First-principles data

| crystal | space group | system | functional | remark | result |
|---|---|---|---|---|---|
| GaP | - | Cu on the Ga site (Cu_Ga), charge state -2, free-carrier scattering neglected, defect concentration 1 × 10²⁰ cm⁻³, T = 300 K, RTA | PBEsol (partly with r2SCAN force constants) + T-matrix and Boltzmann transport | the same calculation in r2SCAN missed its lab check on dopants that give free carriers; the defect's scattering is probably a little low; the change in the bonds probably reaches beyond the atoms calculated | frequency below which phonons contribute 50% of κL 1.9 THz; cutoff phonon mean free path for 50% accumulation of κ_lat 680 nm |
| amorphous Al2O3 with 7.2 OH/nm² | - | reaction O-H* + SiMe(NMe2)3 → O-SiMe(NMe2)2* + HNMe2 (SiMe(NMe2)3 = tris(dimethylamino)(methyl)silane), 1.11 nm² supercell | r2SCAN+rVV10 | one patch of a glass that a learned potential made; the slab has a lower form | dTS(H–N) of the bond formed in the reaction 1.18 Å; dTS(Si–O) of the bond formed in the reaction 2.85 Å; dTS(O–H) of the bond cleaved in the reaction 1.31 Å; dTS(Si–N) of the bond cleaved in the reaction 1.85 Å; lower bound on the imaginary frequency of the transition state 199 cm^-1; ΔE_ZPE of the transition state with respect to the isolated reactants 0.09 eV |
| gas-phase dissociation HfCp(OH) → Hf(OH) + Cp | - | - | r2SCAN-D4//ωB97X-D3(BJ) | not checked against measurements | 0 K bond dissociation energy 4.34 eV |
| SiI2N(CH3)2(ads) → N(CH3)2(ads) + SiI2(ads) on Mo3Si(110) with Si termination | - | - | harmonic transition-state theory on optB88-vdW//rev-vdW-DF2 | the same calculation in rev-vdW-DF2 missed its lab check on barriers | log10(kf/s⁻¹) at 200 °C 3.5; log10(kf/s⁻¹) at 300 °C 4.9; log10(kf/s⁻¹) at 400 °C 5.9; log₁₀(k_−1/s⁻¹), reverse step, per site with θ = 1 for each reacting adsorbate, T = 300 °C 7.7 |
| orthorhombic LaZn2 | Imma, No. 74 | r2SCAN-optimized geometry with lattice parameters a < c < b | r2SCAN + Boltzmann transport with a constant relaxation time | this method missed its lab check on Hall coefficients for a constant mean free path | ordinary Hall coefficient for B ∥ a and ωcτ ≪ 1 at 295 K (RH < 0 for electrons) 0.399 ×10⁻¹⁰ m³/C; ordinary low-field Hall coefficient RH for B ∥ b at 295 K (negative for electrons) -2.00 ×10⁻¹⁰ m³/C; RH (ordinary, B → 0, B ∥ c, T = 295 K, negative if electron-like) 3.39 ×10⁻¹⁰ m³/C; orientation-averaged normal Hall coefficient at 295 K (low field, negative for n-type conduction) 0.598 ×10⁻¹⁰ m³/C |
| the gas-phase ion-pair formation e⁻ + BMe3(PH3) → BMe2(PH3)⁺ + CH3⁻ + e⁻ | - | - | ωB97M-V//ωB97X-D3(BJ) | not checked against measurements | 0 K thermochemical limit for the reaction 9.01 eV |
| formation of the CHCl⁺/H⁻ ion pair in electron collisions with free CH2Cl molecules | - | - | B2GP-PLYP-D3(BJ)//ωB97X-D3(BJ) | not checked against measurements | 0 K thermochemical limit for the reaction 12.88 eV |
| OH/H-terminated Si(100)-(2×1), one OH and one H per dimer with the OH all on one side of the row, with 2.5 OH per nm² replaced by Cl | - | 1.18 nm² surface cell | r2SCAN+rVV10 | from a provisional projection | baseline mean ICOHP per surviving Si–Si back bond, prior to modification, surface Si that goes on to bond 1 added Cl -5.39 eV; ⟨ICOHP⟩ of intact Si–Si backbonds, after modification, surface Si with 1 added Cl -5.33 eV |
| single Zr atom on freestanding 1H-phase TaS2 monolayer with two S vacancies on opposite faces at nearest sites | - | - | RPBE on rev-vdW-DF2 geometries | the same calculation in r2SCAN+rVV10 missed its lab check | maximum binding energy over all sites, relative to the free atom (positive = bound) 6.42 eV; relative energy of the permeation transition state (reference: isolated atom) -3.75 eV; ΔE_min (ref. adatom on pristine sheet) 0.13 eV; energy relative to an adatom on the pristine sheet at the transition state for passing through 2.80 eV |
| gas-phase reaction Hf(NHMe)(OMe)3 → HfH(OMe)3 + HN=CH2 | - | - | transition-state theory on CCSD(T)//PBE0-D3(BJ) | not checked against measurements; the saddle lies below the separated products | log10 of the high-pressure-limit unimolecular rate constant k∞ in s⁻¹ at 200 °C -8.2; log10 of the high-pressure-limit unimolecular rate constant k∞ in s⁻¹ at 300 °C -4.5; log10 of the high-pressure-limit unimolecular rate constant k∞ in s⁻¹ at 400 °C -2.0 |
| the gas-phase dissociative electron attachment e⁻ + GeH3(OSiMe3) → GeH3⁻ + OSiMe3 | - | - | PBE0-D3(BJ)//ωB97X-D3(BJ) | not checked against measurements | 0 K thermochemical limit for the reaction 2.67 eV |
| single gas-phase pair of neutral B and Cs atoms | - | for the lowest-energy unrestricted determinant found | scalar-relativistic r2SCAN | - | difference between the numbers of majority- and minority-spin electrons at 0.7 Å 0.00; difference between the numbers of majority- and minority-spin electrons at 0.8 Å 2; difference between the numbers of majority- and minority-spin electrons at 0.9 Å 2; difference between the numbers of majority- and minority-spin electrons at 1 Å 2; difference between the numbers of majority- and minority-spin electrons at 1.1 Å 2; difference between the numbers of majority- and minority-spin electrons at 1.2 Å 2 |
| amorphous HfO2 with 6.7 OH per nm² | - | O atom (bonded to O and 2 Hf of the surface) of adsorbed atomic O, coverage 0.84 per nm² | HSE06 ΔSCF on r2SCAN+rVV10 geometries | its lab check passed, but had no case like this; one small patch, and a learned potential made the glass; a bond of the surface opens; less sure, as electrons probably drifted into a level that the hole pulls down | O 1s core-electron binding energy (CEBE) from the adsorbate-free substrate's vacuum level on a scale anchored to one measured line 536.53 eV; XPS chemical shift of O 1s from the substrate component 2.18 eV |
| antiparallel bilayer of ZrS2 on H-MoTe2 with its upper layer shifted 1/6 of the cell's long diagonal from AbA AcB stacking | - | sites lettered from the bottom, anions in capitals, strained to a common lattice, AbA BaC is at 1/3 | r2SCAN+rVV10 | not checked against measurements; rough, as the gap is nearly or fully closed | energy difference ΔE with respect to the AbA BaC stacking order 39.20 meV per unit cell; interlayer distance between facing atomic planes 3.597 Å; dipole potential step (upper vacuum relative to lower vacuum) -288.2 mV |
| loss of PH3 from TaCl5(PH3) to give TaCl5 in the gas phase | - | - | ωB97M-V//ωB97X-D3(BJ) | not checked against measurements | 0 K bond dissociation energy 0.61 eV |
| single gas-phase pair of neutral Cu and Ba atoms | - | head-on approach along the lowest potential curve found, at the stated c.m. energy | scalar-relativistic r2SCAN | not checked against measurements | distance of closest approach at 1 eV 1.957 Å; distance of closest approach at 3 eV 1.821 Å; distance of closest approach at 10 eV 1.602 Å; distance of closest approach at 30 eV 1.366 Å; distance of closest approach at 100 eV 1.097 Å; distance of closest approach at 300 eV 0.873 Å |
| beta-N4Si3 | - | Ta in an interstitial position (Ta_i), global-minimum configuration found for each charge state | DD-r2SCAN | not checked against measurements | relaxation volume at charge +2, Fermi level at the top of the valence band 3.9 Å3; charge-state +2 relaxation volume, Fermi level pinned to the conduction band edge 8.4 Å3 |
| wurtzite ZnO | P63mc | F on O's site next to N on O's site, charge +1, spin 1/2, about Cs symmetry, nucleus: Zn with 3 O at 1.95 to 1.97 Å and 1 N at 2.03 Å, 2.03 Å from the atom with the most spin, mean of 2 alike | PBEsol on HSE06 geometries | the isotropic part lacks core polarization | ⁶⁷Zn isotropic hyperfine interaction A_iso -0.93 MHz; ⁶⁷Zn anisotropic hyperfine constant b (A∥ = a + 2b) 7.32 MHz |
| the gas-phase reaction Hacac → CH3C(O)CHCCH2 + H2O | - | Hacac: acetylacetone (enol) | RPBE//PBE0-D3(BJ) | the same calculation in ωB97M-V missed its lab check on main-group barriers | ΔH‡ at 298 K for one step 348.5 kJ mol⁻¹ |
| gaseous TiI2 | - | name: titanium diiodide | CCSD(T)//ωB97X-D3(BJ) | not checked against measurements; a ground state's spin is unsure | AEA 1.53 eV |
| non-polar orthorhombic (Pbcn) Hf0.5Zr0.5O2 with Bi on 12.5% of the cation sites and compensating vacancies on 3.12% of the O sites | - | stress-free, one quasi-random Hf14Zr14Bi4O62 cell | r2SCAN | not checked against measurements | shortest lattice parameter of the pseudocubic cell 5.004 Å; median of the three pseudocubic lattice parameters 5.255 Å; long-axis lattice parameter of the pseudocubic cell 5.726 Å |
| decomposition SiF2I* → SiFI* + F* over Si-terminated PtSi(011), indexed with b < a < c | - | - | harmonic transition-state theory on rev-vdW-DF2 | this method missed its lab check on barriers | log10(kf/s⁻¹) at 200 °C 6.7; log10(kf/s⁻¹) at 300 °C 7.7; log10(kf/s⁻¹) at 400 °C 8.5; log₁₀(k_−1/s⁻¹), reverse step, per site with θ = 1 for each reacting adsorbate, T = 300 °C 5.3 |
| substitutional Cu on the Zr site in amorphous ZrB2 | - | arithmetic mean over sites | RPBE on r2SCAN geometries | not checked against measurements; a learned potential made the glass; some hops differ from the host atom's; some hops end in hardly any well; sites were chosen for an easy hop of the host's atom | vacancy-hop activation energy relative to Zr self-diffusion (migration barrier difference minus binding energy) -0.92 eV |
| the aqueous cleavage of the B-O bond of BF2-OSi(OH)3 (a cluster model of borosilicate glass) by HF | - | 3 further explicit waters, etchant at 1 mol/L, associative path | DLPNO-CCSD(T)/CBS//B3LYP-D4 plus ωB97M-V/SMD solvation | this method missed its lab check | Gibbs energy change ΔG for forming the prereaction complex from the separated reactants at 25 °C 15.4 kJ mol⁻¹; free energy ΔG of the reaction intermediate referenced to infinitely separated reactants (adduct, 25 °C) -39.0 kJ mol⁻¹; Gibbs energy ΔG of the post-reactive complex relative to the reactants at infinite separation (25 °C) -31.3 kJ mol⁻¹ |
| β-Ga2O3 (C2/m) with H on 1.11% of the O sites (6.3×10²⁰ cm⁻³) | - | periodic array of neutral dopants, site beside 3 Ga (1 of them tetrahedral), at the undoped r2SCAN lattice, site symmetry m, no spin-orbit coupling | LAK on r2SCAN geometries | not checked against measurements; another form is close in energy, and other methods may prefer it | change in VBM energy due to doping, with the host atom cores as reference -0.018 eV; fraction of spectral weight preserved at the valence band edge 95 %; H-projected weight of the valence-band edge 0.0 %; ΔEC on doping (host-core aligned) 0.061 eV; unfolded weight at the conduction band edge Ec 97 %; hydrogen character of the conduction band edge 0.7 % |
| cubic C | Fd-3m, No. 227 | substitutional Mg impurity (Mg_C), charge -1, spin 1/2, about C3v symmetry, nucleus: Mg with 12 C at 1.83 to 2.57 Å, part of the defect, 1.88 Å from the atom with the most spin | HSE06 | the isotropic part lacks core polarization | ²⁵Mg principal hyperfine coupling constant of smallest magnitude -4.32 MHz; ²⁵Mg HFC principal component Aii (middle in magnitude) 17.4 MHz; ²⁵Mg principal hyperfine coupling constant of largest magnitude 17.4 MHz |
| gas-phase reaction TaCl2(OiPr)3 → TaCl(OiPr)3 + Cl | - | - | a collision-limit estimate on r2SCAN-D4//PBE0-D3(BJ) | not checked against measurements | upper-bound log10 k(p→∞) at 200 °C, with k in s⁻¹ -31.3; upper-bound log10 k(p→∞) at 300 °C, with k in s⁻¹ -22.8; upper-bound log10 k(p→∞) at 400 °C, with k in s⁻¹ -16.8 |
| crystalline InF3 | R-3c | etch reaction InF3(s) + H2(g) → InHF2(g) + HF(g) | ωB97M-V//r2SCAN+rVV10 | only r2SCAN+rVV10 has a lab check's verdict | energy change of the overall reaction per etched atom 3.48 eV |
| 3C-CSi | F-43m, No. 216 | B on the C site (B_C), charge state -1, free-carrier scattering neglected, defect concentration 1 × 10²⁰ cm⁻³ | PBEsol (partly with r2SCAN force constants) + T-matrix and Boltzmann transport | the same calculation in r2SCAN missed its lab check on dopants that give free carriers; the change in the bonds probably reaches beyond the atoms calculated | mode-averaged phonon scattering rate at 2 THz due solely to defect-induced mass disorder 0.00014 ns⁻¹; mode-averaged phonon scattering rate at 3 THz due solely to defect-induced mass disorder 0.00071 ns⁻¹; mode-averaged phonon scattering rate at 4 THz due solely to defect-induced mass disorder 0.0024 ns⁻¹; mode-averaged phonon scattering rate at 6 THz due solely to defect-induced mass disorder 0.014 ns⁻¹; mode-averaged phonon scattering rate at 8 THz due solely to defect-induced mass disorder 0.065 ns⁻¹; mode-averaged phonon scattering rate at 12 THz due solely to defect-induced mass disorder 0.065 ns⁻¹ |
| Ti adatom on a free-standing graphene sheet with a C monovacancy edged by 3 N dopants, one on each rim site | - | - | RPBE on r2SCAN+rVV10 geometries | not checked against measurements; leaving the opening costs more | cross-layer diffusion barrier starting at the landing site 2.28 eV |
| clean Cu(111) vs. methylated amorphous SiO2 as a proxy for SiOCH, with Si-CH3 and OH densities of 2.8 and 1.4 nm⁻² | - | initial uptake of TaCl5 after the inhibitor (dimethylamino)trimethylsilane (100 Pa; a full layer wherever it stays), gas-phase precursor at a pressure of 10 Pa | transition-state theory on r2SCAN+rVV10 (no better than guessing on published processes) | this method missed its lab check on sticking probabilities; first steps on ideal surfaces, not a film's selectivity; one patch of a glass that a learned potential made; the slab may have a lower form; this approach missed its lab check on selectivity | log10 of the uptake selectivity for Cu(111) over SiOCH (ratio of rates) at 250 °C 16.5 |
| F in place of one Si atom 5.1 Å below the Si-terminated C49-TiSi2(021) surface | - | axes a < c < b | RPBE on rescaled rev-vdW-DF2 geometries | the same calculation in rev-vdW-DF2 missed its lab check on pure metals; the real surface would probably be partly covered by its own adatoms | incorporation energy of F in place of Si (F supplied by gaseous HF minus ½ H2, displaced atom going to crystalline Si) 2.42 eV |